First-principles data

Compound; Space group; Theory; Result
BaPtAl; Pnma; r2SCAN; "interband imaginary permittivity ε″ at 3 eV 4.9; interband imaginary permittivity ε″ at 5 eV 4.5"
Pd₇InSn₂; I4/mmm; r2SCAN; "interband imaginary permittivity ε″ at 0.5 eV 84; interband imaginary permittivity ε″ at 0.75 eV 27; interband imaginary permittivity ε″ at 1 eV 23; interband imaginary permittivity ε″ at 1.25 eV 24; interband imaginary permittivity ε″ at 1.5 eV 24; interband imaginary permittivity ε″ at 2 eV 18"
Ag₆Al₅; P1; r2SCAN; "interband imaginary permittivity ε″ at 3 eV 9.7; interband imaginary permittivity ε″ at 5 eV 3.4"
Lu6MoSb2; P-62m; r2SCAN+rVV10; "interband imaginary permittivity ε″ at 0.5 eV 44; interband imaginary permittivity ε″ at 0.75 eV 32; interband imaginary permittivity ε″ at 1 eV 25; interband imaginary permittivity ε″ at 1.25 eV 25; interband imaginary permittivity ε″ at 1.5 eV 22; interband imaginary permittivity ε″ at 2 eV 23"
VPdPt₂; I4/mmm; r2SCAN; "interband imaginary permittivity ε″ at 0.5 eV 57; interband imaginary permittivity ε″ at 0.75 eV 62; interband imaginary permittivity ε″ at 1 eV 54; interband imaginary permittivity ε″ at 1.25 eV 60; interband imaginary permittivity ε″ at 1.5 eV 48; interband imaginary permittivity ε″ at 2 eV 33"
Ba₃ZrRu₂O₉; P6₃/mmc; r2SCAN; "interband imaginary permittivity ε″ at 3 eV 2.1; interband imaginary permittivity ε″ at 5 eV 3.0"
Mg2Ag3; I4/mmm; r2SCAN; "interband imaginary permittivity ε″ at 0.5 eV 71; interband imaginary permittivity ε″ at 0.75 eV 32; interband imaginary permittivity ε″ at 1 eV 13; interband imaginary permittivity ε″ at 1.25 eV 7.2; interband imaginary permittivity ε″ at 1.5 eV 5.3; interband imaginary permittivity ε″ at 2 eV 6.7"
Ba2Pd4SnAs3; P-4m2; r2SCAN; "interband imaginary permittivity ε″ at 3 eV 6.3; interband imaginary permittivity ε″ at 5 eV 7.2"
Ag₃Zn; P4/mmm; r2SCAN; "interband imaginary permittivity ε″ at 0.5 eV 24; interband imaginary permittivity ε″ at 0.75 eV 19; interband imaginary permittivity ε″ at 1 eV 20; interband imaginary permittivity ε″ at 1.25 eV 10; interband imaginary permittivity ε″ at 1.5 eV 7.5; interband imaginary permittivity ε″ at 2 eV 2.0"
La2AuGa; Amm2; r2SCAN; "interband imaginary permittivity ε″ at 3 eV 5.7; interband imaginary permittivity ε″ at 5 eV 8.9"
Au4Si; C2221; r2SCAN; "interband imaginary permittivity ε″ at 0.5 eV 26; interband imaginary permittivity ε″ at 0.75 eV 27; interband imaginary permittivity ε″ at 1 eV 39; interband imaginary permittivity ε″ at 1.25 eV 48; interband imaginary permittivity ε″ at 1.5 eV 44; interband imaginary permittivity ε″ at 2 eV 31"
RuIr₂; P-3m1; r2SCAN; "interband imaginary permittivity ε″ at 3 eV 21; interband imaginary permittivity ε″ at 5 eV 5.8"
La3Ir2Ge4; C2/m; r2SCAN; "interband imaginary permittivity ε″ at 0.5 eV 43; interband imaginary permittivity ε″ at 0.75 eV 34; interband imaginary permittivity ε″ at 1 eV 28; interband imaginary permittivity ε″ at 1.25 eV 25; interband imaginary permittivity ε″ at 1.5 eV 23; interband imaginary permittivity ε″ at 2 eV 18"
AlW₄S₈; F-43m; r2SCAN; "interband imaginary permittivity ε″ at 0.5 eV 3.2; interband imaginary permittivity ε″ at 0.75 eV 0.31; interband imaginary permittivity ε″ at 1 eV 0.03; interband imaginary permittivity ε″ at 1.25 eV 3.4; interband imaginary permittivity ε″ at 1.5 eV 0.15; interband imaginary permittivity ε″ at 2 eV 2.9"
MgAgGa₃; P2₁/m; r2SCAN; "interband imaginary permittivity ε″ at 3 eV 14; interband imaginary permittivity ε″ at 5 eV 2.8"
Sc₄AuSiN; Cmcm; r2SCAN; "interband imaginary permittivity ε″ at 0.5 eV 23; interband imaginary permittivity ε″ at 0.75 eV 33; interband imaginary permittivity ε″ at 1 eV 27; interband imaginary permittivity ε″ at 1.25 eV 20; interband imaginary permittivity ε″ at 1.5 eV 18; interband imaginary permittivity ε″ at 2 eV 18"
Y2Ni4PdGa3; P-4m2; r2SCAN; "interband imaginary permittivity ε″ at 3 eV 11; interband imaginary permittivity ε″ at 5 eV 6.0"
Sc3Ir4Si4; Immm; r2SCAN; "interband imaginary permittivity ε″ at 0.5 eV 34; interband imaginary permittivity ε″ at 0.75 eV 31; interband imaginary permittivity ε″ at 1 eV 27; interband imaginary permittivity ε″ at 1.25 eV 24; interband imaginary permittivity ε″ at 1.5 eV 21; interband imaginary permittivity ε″ at 2 eV 17"
NbPd₉Au₂; P4/mmm; r2SCAN; "interband imaginary permittivity ε″ at 3 eV 16; interband imaginary permittivity ε″ at 5 eV 5.8"
TaV₃C₂; Imma; r2SCAN; "interband imaginary permittivity ε″ at 0.5 eV 62; interband imaginary permittivity ε″ at 0.75 eV 39; interband imaginary permittivity ε″ at 1 eV 35; interband imaginary permittivity ε″ at 1.25 eV 31; interband imaginary permittivity ε″ at 1.5 eV 25; interband imaginary permittivity ε″ at 2 eV 21"
MgHf2Pt9; P4/mmm; r2SCAN; "interband imaginary permittivity ε″ at 3 eV 23; interband imaginary permittivity ε″ at 5 eV 10"
ScSn; Cmcm; r2SCAN; "interband imaginary permittivity ε″ at 0.5 eV 24; interband imaginary permittivity ε″ at 0.75 eV 24; interband imaginary permittivity ε″ at 1 eV 22; interband imaginary permittivity ε″ at 1.25 eV 18; interband imaginary permittivity ε″ at 1.5 eV 15; interband imaginary permittivity ε″ at 2 eV 14"
Sr3In4Pb; Cmcm; r2SCAN; "interband imaginary permittivity ε″ at 3 eV 14; interband imaginary permittivity ε″ at 5 eV 3.9"
Sc₃Ni₄Ge₂Si₂; Immm; r2SCAN; "interband imaginary permittivity ε″ at 0.5 eV 30; interband imaginary permittivity ε″ at 0.75 eV 18; interband imaginary permittivity ε″ at 1 eV 19; interband imaginary permittivity ε″ at 1.25 eV 23; interband imaginary permittivity ε″ at 1.5 eV 23; interband imaginary permittivity ε″ at 2 eV 19"
Mg₂IrGa₆; P-3m1; r2SCAN; "interband imaginary permittivity ε″ at 3 eV 21; interband imaginary permittivity ε″ at 5 eV 7.4"
YSn₂Te₄; Cmcm; r2SCAN+rVV10; "interband imaginary permittivity ε″ at 0.5 eV 15; interband imaginary permittivity ε″ at 0.75 eV 8.6; interband imaginary permittivity ε″ at 1 eV 5.0; interband imaginary permittivity ε″ at 1.25 eV 5.1; interband imaginary permittivity ε″ at 1.5 eV 7.2; interband imaginary permittivity ε″ at 2 eV 22"
Au2AgAl; I4/mmm; r2SCAN; "interband imaginary permittivity ε″ at 3 eV 7.5; interband imaginary permittivity ε″ at 5 eV 4.5"
fcc Li; -; r2SCAN; "interband imaginary permittivity ε″ at 0.5 eV 0.00; interband imaginary permittivity ε″ at 0.75 eV 0.00; interband imaginary permittivity ε″ at 1 eV 0.00; interband imaginary permittivity ε″ at 1.25 eV 0.00; interband imaginary permittivity ε″ at 1.5 eV 0.00; interband imaginary permittivity ε″ at 2 eV 0.00"
Zr4GeN2; Cmcm; r2SCAN; "interband imaginary permittivity ε″ at 0.5 eV 42; interband imaginary permittivity ε″ at 0.75 eV 47; interband imaginary permittivity ε″ at 1 eV 44; interband imaginary permittivity ε″ at 1.25 eV 33; interband imaginary permittivity ε″ at 1.5 eV 24; interband imaginary permittivity ε″ at 2 eV 18"
Ti4InSiN2; P-6m2; r2SCAN; "interband imaginary permittivity ε″ at 3 eV 13; interband imaginary permittivity ε″ at 5 eV 11"
ordered Zr₀.₂Ti₀.₈Mn; P4/mmm; r2SCAN; "interband imaginary permittivity ε″ at 0.5 eV 68; interband imaginary permittivity ε″ at 0.75 eV 58; interband imaginary permittivity ε″ at 1 eV 41; interband imaginary permittivity ε″ at 1.25 eV 25; interband imaginary permittivity ε″ at 1.5 eV 18; interband imaginary permittivity ε″ at 2 eV 13"
La₂ScPd₄Ga₃; P-4m2; r2SCAN; "interband imaginary permittivity ε″ at 3 eV 8.6; interband imaginary permittivity ε″ at 5 eV 7.7"